compound, space group, case, method, remark, surface energy [J/m²]
MnCoAl2, I4/mmm, (100) surface, r2SCAN, -, 1.94
BeSeO4, I-4, (301) surface, r2SCAN, may be polar, 0.67